Simulation summary

Crystal  Symmetry  System  Functional  Remark  Result
SiC  F-43m  in shear on (110) along [001], other stresses relaxed  HSE06 on r²SCAN geometries  the same calculation in r2SCAN missed its lab check  ideal shear strength (estimated at r2SCAN's peak strain) 58.3 GPa
Ge  Fd-3m  ordered alloy with In on 1 of 16 Ge sites, neutral Ge15In cell of symmetry F-43m, in shear on (111) along [11-2], other stresses relaxed  RPBE  not checked against measurements; earlier instabilities weren't tested  ideal shear strength (first peak of the true stress) 4.31 GPa; engineering shear strain at the peak stress 24.5 %; change in the ideal shear strength from the pure host's -12.7 %
Ru  P6_3/mmc  pure shear stress on the (11-20) plane in the [0001] direction  DFT-PBEsol  the same calculation in r2SCAN missed its lab check; in r2SCAN an instability sets in before the peak  ideal shear strength (first peak of the true stress) 22.5 GPa
CeO2  Fm-3m  fluorite structure, (001)[100] shear, other stress components relaxed  HSE06 on r²SCAN geometries  the same calculation in r2SCAN missed its lab check; in r2SCAN an instability sets in before the peak  ideal shear strength (estimated at r2SCAN's peak strain) 16.7 GPa
NbAl3  I4/mmm  D022 structure, in shear on (001) along [010], other stresses relaxed  DFT-PBEsol  the same calculation in r2SCAN missed its lab check; in r2SCAN an instability sets in before the peak  ideal shear strength (first peak of the true stress) 19.5 GPa
ZnSe  F-43m  pure shear stress on the (111) plane in the [11-2] direction  RPBE  the same calculation in r2SCAN missed its lab check; another distortion may set in much earlier  ideal shear strength (first peak of the true stress) 4.50 GPa
CoSi  P2_13  B20 structure, shear plane (001), shear direction [100], other stress components held at zero  RPBE  the same calculation in r2SCAN missed its lab check  ideal shear strength (first peak of the true stress) 16.0 GPa
RuSi  Pm-3m  sheared along [001] on (110) with all other stress components relaxed to a constant 2 GPa hydrostatic tension, stress and strain in excess of their hydrostatic values  DFT-PBEsol  not checked against measurements; in r2SCAN an instability sets in before the peak  ideal shear strength (first peak of the true stress) 16.5 GPa; engineering shear strain at the peak stress 28 %
AlN  P6_3mc  ordered alloy with Bi substituting for 1 of 8 N atoms, B4 parent lattice, cell formula Al8N7Bi, cell symmetry P3m1, total charge 0, shear plane (10-10), shear direction [-12-10], all other stresses zero  RPBE  not checked against measurements; earlier instabilities weren't tested  ideal shear strength (first peak of the true stress) 7.56 GPa; engineering shear strain at the peak stress 14.9 %; change in the ideal shear strength from the pure host's -57.9 %
Ti2N  P42/mnm  anti-rutile-type structure, in shear on (010) along [001], other stresses relaxed  DFT-r2SCAN  this method missed its lab check  ideal shear strength (first peak of the true stress) 21.9 GPa; ratio of the ideal strength to the shear modulus 0.143
GaAs  F-43m  ordered alloy with Si substituting for 1 of 8 As atoms, cell formula Ga8As7Si, SG F-43m, charge 0, shear plane (111), shear direction [11-2], other σ_ij = 0  RPBE  not checked against measurements; earlier instabilities weren't tested  ideal shear strength (first peak of the true stress) 5.14 GPa; engineering shear strain at the peak stress 35 %; change in the ideal shear strength from the pure host's -3.0 %
BP  F-43m  in shear on (111) along [-1-12], other stresses relaxed  DFT-PBEsol  the same calculation in r2SCAN missed its lab check  ideal shear strength (first peak of the true stress) 36.6 GPa
PtAl2  Fm-3m  fluorite structure, (110)[1-10] shear, other stress components relaxed  DFT-PBEsol  the same calculation in r2SCAN missed its lab check; in r2SCAN an instability sets in before the peak; the crystal gives way abruptly  ideal shear strength (first peak of the true stress) 19.1 GPa
W  Pm-3n  A15 structure, in shear on (011) along [100], other stresses relaxed  RPBE  the same calculation in r2SCAN missed its lab check  ideal shear strength (first peak of the true stress) 19.1 GPa
BN  P6_3mc  wurtzite, (0001)[2-1-10] shear, all other stress components relaxed  RPBE  the same calculation in r2SCAN missed its lab check; the crystal gives way abruptly  ideal shear strength (first peak of the true stress) 68.4 GPa
Ti2AlN  P6_3/mmc  MAX phase, [2-1-10] shear in the (0001) plane with the other five stress components relaxed  DFT-PBEsol  the same calculation in r2SCAN missed its lab check  ideal shear strength (first peak of the true stress) 13.6 GPa